{"formula": "Fe5Co", "sg": "Cmmm", "xc": "DFT-r2SCAN", "states at the Fermi level per eV per atom of its element (Fe 3d)": 0.52, "states at the Fermi level per eV per atom of its element (Co 3d)": 0.21}